Calculations on the (102) surface of In2SbAs in I-42d with r²SCAN+rVV10 yield an E_surf of 0.61 J m-2.

Calculations on Y2Fe5Ni3B2 in P6mm with r2SCAN yield a net magnetic moment μ of 0.00 μ_B/atom.

With r2SCAN, we obtain for a dilute H solute in ZrTi3N4 in Cmmm an E_sol(H_N) of -0.32 eV, a N-site substitutional solution enthalpy of H at solute saturation of 0.13 eV and a ΔV per H-for-N substitution of -0.1 Å3.

Calculations on Li₄Mn₂Si₃O₁₀ in C2/c, No. 15 with r²SCAN+U yield a heat of formation of -2.69 eV atom⁻¹.

Calculations on Sm₂Au₂Hg in P4/mbm, No. 127 with r²SCAN+rVV10 yield a heat of formation of -0.82 eV atom⁻¹.

With r2SCAN, we obtain for Sc₂Ni₂Al in P4/mbm, No. 127 a heat of formation of -0.53 eV atom⁻¹.

Calculations on Li₃V₅O₈ in R-3m, No. 166 with r2SCAN yield a mass per unit volume of 4.70 g/cc, an E_hull (compound itself excluded from the hull) of 11 meV atom⁻¹ and a cohesive energy of the solid of 5.67 eV atom⁻¹.

Calculations on antimony replacing oxygen in Ba₂V₂O₇ in P-1, No. 2 with the study of a defect (r²SCAN, along one configuration coordinate) yield a full width at half height of the defect luminescence band at 300 K of 0.54 eV and a defect Huang-Rhys factor S of 13.7.

Calculations on Ta₂Mn₃Ge in P6₃/mmc, No. 194 with r2SCAN yield a largest atomic magnetic moment of 2.18 μ_B, a saturation magnetisation μ_0M_s of 0.00 T, an absolute spin polarisation at the Fermi level of 0.00 % and a lowest energy among non-FM spin configurations, referenced to FM of -38 meV per magnetic atom.

Calculations on K₃NbTe₄ in Pnma, No. 62 with r²SCAN+rVV10 (remark: no self-trapped carrier was found) yield a self-trapping energy EST of a hole of 0.00 eV.

Calculations on kingstonite (Rh₃S₄) with r2SCAN yield a calculated electronic band gap of 0.00 eV.

Calculations on MgZn2P2 in P-3m1 with the study of doping limits (r²SCAN+rVV10, against HSE06's band edges) yield an n-type doping limit (E_CBM − EF) of 0.20 eV and an E_pin(p-type) − E_VBM of -0.45 eV.

Calculations on a (10-11)-oriented surface of Cs₃Mo₂Cl₉ in P6₃/mmc, No. 194 with r²SCAN+U+rVV10 yield an E_surf of 0.25 J m-2.

With r2SCAN, we obtain for a (01-18)-oriented surface of TiNb₂C₂ in R-3m, No. 166 a work function φ of 3.71 eV.

With an optimally tuned hybrid (PBE-based, with a spin-orbit correction), we obtain for Hf2ON2 in P1 a calculated smallest vertical gap minus fundamental gap at the optimally tuned hybrid level of 0.18 eV.

Calculations on a (10-17)-oriented surface of NaGe₃SbTe₅ in R3m, No. 160 with r²SCAN+rVV10 yield an E_surf of 0.38 J m-2.